Calculated properties

ordered Hf0.5Zr0.5O2 [Pc], vacancy-yttrium pair (Va_O–Y_Hf), ordered alloy phase by DFT-HSE06 => magnetic moment (q = +1) 0 μB, magnetic moment (q = 0) 1 μB, magnetic moment (q = -1) 0 μB, magnetic moment (q = -3) 0 μB
monoclinic ZrO2 [P21/c], vacancy-hafnium pair (Va_Zr–Hf_Zr) by DFT-HSE06 (remark: Hf_Zr–v_Zr can rearrange into a lower defect) => magnetic moment (q = -4) 0 μB